Computed values

| crystal | symmetry | case | method | remark | result |
|---|---|---|---|---|---|
| zinc at the coincidence-lattice interface between the (110) face of Mo and the (001) face of TiN | - | 0.84 nm² of interface per solute atom, surface cell ratio 12:10, relative rotation 26.2°, residual TiN strain -1.9% / -4.1% | r²SCAN | this method missed its lab check; an idealized interface, with no sites tried inside the TiN; the fracture surfaces are metastable | Rice-Wang ΔW_sep per solute, solute retained on the cleaved TiN surface (< 0 embrittling) 1.38 eV; change in work of separation per unit area, solute on the TiN fracture surface 0.26 J/m2 |
| amorphous In-Zn mixed oxide with a molar In-to-Zn ratio of 5:1 | - | O atom (bonded to 4 In at 2.10 to 2.28 Å), defect-free quenched configuration #6 | HSE06 on r²SCAN geometries | such values missed their lab check; a learned potential made the glass | C_Q (e²qQ/h) of ¹⁷O 4.07 MHz |
| Re at the Σ5 (310)[001] symmetric tilt grain boundary in fcc Cu | - | substituting on the most compressed Cu site, one solute atom per 0.81 nm² | r²SCAN | this method missed its lab check | segregation energy ΔE_seg from a bulk Cu substitutional site (negative if bound) 0.39 eV |
| non-crystalline In2O3 | - | H atom (neighbours In at 1.91 Å (which has 5 O), In at 1.91 Å (3 O); nearest O at 2.46 and 2.51 Å) at an O vacancy holding two H (charge 0; as two H on metals; the missing O was bonded to 4 In; nearest metals In at 2.1 Å, In at 2.2 Å, In at 2.4 Å, In at 2.9 Å and In at 3.9 Å) | r²SCAN | such values missed their lab check, which had only other elements; a learned potential made the glass | ²H C_Q 0.040 MHz; quadrupolar asymmetry parameter ηQ 0.61 |
| oxidative reaction of H2O2 with the Si–H bond of the silicon model cluster Si(SiH3)3–H in aqueous medium | - | concerted (one-step) oxidation with 1 M etchant and no further explicit water molecules | r²SCAN-D4/SMD//B3LYP-D4 | this method missed its lab check; a closed shell was kept, though an open one is lower; B3LYP-D4 and ωB97M-V disagree, so the saddle may be misplaced | Δ‡G at 25 °C (greatest increase from the reactants or any preceding local minimum) 99.4 kJ mol⁻¹; log10 k (Eyring, per bond, k in s⁻¹, 25 °C, 1 M etchant) -4.6 |
| protonolysis reaction WO(OH)3F(g) + H2O(g) → WO(OH)4(g) + HF(g) | - | - | transition-state theory with Eckart tunneling on PBE0-D3(BJ)//ωB97X-D3(BJ) | the same calculation in ωB97M-V missed its lab check on rates | log10 rate constant (cm3 molecule-1 s-1, 100 °C, high-P limit) -16.1; log10 rate constant (cm3 molecule-1 s-1, 200 °C, high-P limit) -15.5; log10 rate constant (cm3 molecule-1 s-1, 300 °C, high-P limit) -15.2; log10 rate constant (cm3 molecule-1 s-1, 400 °C, high-P limit) -14.9 |
| wurtzite Al0.67Sc0.33N doped with 16.7% Y on the cation sites | - | (0001) film biaxially strained by -1%, one Al24Sc16Y8N48 SQS, P reversal in 48 f.u., lowest path found, path unconstrained | r²SCAN+rVV10 | not checked against measurements | barrier height for polarization switching 51.1 meV per formula unit |
| polar orthorhombic HfO2 (space group Pca2_1) with 12.5% of the cations replaced by Sc and 6.25% by W | - | zero pressure, one Hf26Sc4W2O64 SQS | GGA-PBEsol | not checked against measurements | lattice parameter a 5.227 Å; b 5.002 Å; c-axis lattice parameter 5.033 Å |
| silanol-terminated SiO2 (α-cristobalite, (101) face) with 4.9 single ≡Si–OH sites per nm² | - | surface O atom (bonded to Si, and to B of the adsorbate; 0.3 Å below the adsorbate-free surface's top heavy atom) beside the adsorbed product of the step O-H* + BBr3 → O-BBr2* + HBr, at a coverage of 0.61/nm² | r²SCAN ΔSCF on r²SCAN+rVV10 geometries | its lab check passed, but had no case like this; the product may have lower forms | O 1s BE (vs. E_vac of the adsorbate-free surface, one-point calibration to experiment) 538.64 eV; O 1s core-level shift with respect to the substrate line 0.67 eV; O 1s core-level shift excluding final-state screening, relative to the same line of the substrate 0.79 eV; core-hole screening contribution to the O 1s BE shift relative to the substrate signal -0.12 eV |
| β-silicon nitride | P6_3/m | Ir_Si center, q = +1, defect density 1×10²⁰ cm⁻³, without phonon-carrier scattering, orientational average | HSE06 (partly with r²SCAN force constants) + T-matrix and Boltzmann transport | the same calculation in r2SCAN missed its lab check on dopants that give free carriers; this method makes the pure crystal's conductivity far too high | phonon thermal conductivity at room temperature with the defect's mass mismatch but unchanged force constants 67.0 W m-1 K-1 |
| amorphous multicomponent oxide with In, Ga and Zn cations in a mole ratio of 2:1:3 | - | O atom (bonded to 2 In and 2 Zn; 3.79 Å from the defect) at an O vacancy holding two H (charge +2; as one H on metal and a hydroxyl; the missing O was bonded to 3 In and 1 Zn; nearest metals In at 2.0 Å, Zn at 2.3 Å, In at 2.4 Å, In at 2.8 Å and Zn at 2.8 Å) | r²SCAN | not checked against measurements; a learned potential made the glass; without the cell's charged background, about 0.2 eV higher per unit of positive charge; with the core hole its sign may differ | O 1s BE shift (initial state only) vs. mean O BE of the defect-free film -0.24 eV; defect-induced initial-state shift in the O 1s binding energy of the same atom 0.07 eV |
| N at the O site near the Al0.25Ga0.75N(0001) interface with Al2O3 on top | - | a-Al2O3/Al0.25Ga0.75N(000-1) N-face, interface 2, 1.7 Å into the a-Al2O3, site bonded to 3 Al | HSE06 | one site in one model; the defect moves or rebonds away from this site; this method missed its lab check; includes rebonding | vertical charge transition level above the Al0.25Ga0.75N VBM (charge 0 → -1) 2.77 eV; relaxation energy after the vertical transition from charge 0 to -1 1.42 eV; vertical charge transition level above the Al0.25Ga0.75N VBM (charge -1 → 0) 0.62 eV; relaxation energy after the vertical transition from charge -1 to 0 0.72 eV; ΔQ (0/-1) 2.5 amu^½ Å |